Simulation summary

r2SCAN meta-GGA predicts that cubic CaCu7O12 (space group Im-3) has a density of states within about 0.4 eV of the Fermi level of 0.413 states/eV per atom. HSE06 hybrid DFT gives CsZnAs (space group C2/m) a lattice constant a of 14.62 Å, a lattice constant b of 4.240 Å, a lattice constant c of 6.813 Å, a density of 4.464 g/cm³, a mean distance to the nearest neighbour of 2.879 Å and a β of the conventional cell of 105.8 °. DFT-LDA gives orthorhombic V5Co (space group Cmmm) (remark: doubtful: it includes the strain energy of another functional's geometry) a formation energy of -0.11 eV per atom. r2SCAN meta-GGA predicts that lithium substituting for copper (LiCu) in orthorhombic copper metasilicate (space group Pmma) (1 out of 8) (remark: not the ground state; doubtful: it includes the strain energy of another functional's geometry) has a substitution energy of -1.71 eV. r²SCAN+rVV10 predicts that sulfur substituting for chlorine (SCl) in trigonal Na3CrCl6 (space group P-31c) (1 out of 24) (remark: doubtful) has a computed widest gap near the Fermi level of 1.061 eV and a computed gap between filled and empty levels of 0.807 eV. DFT (PBEsol) gives monoclinic Ca4O3F2 (space group C2/m) (remark: doubtful) a hole mass (harmonic mean over directions) of 1.593 m_e. DFT (PBEsol) predicts that neutral sulfur on the tin site (SSn) (site 1 of 3) in triclinic Pb2Sn3HgS6 (space group P1) (supercell size: 36 atoms) has a computed widest gap near the Fermi level of 0.260 eV and a computed gap between filled and empty levels of 0.260 eV. DFT (PBEsol) gives tetragonal BaPt4Si4 (space group I4/m) a bulk modulus of 137 GPa.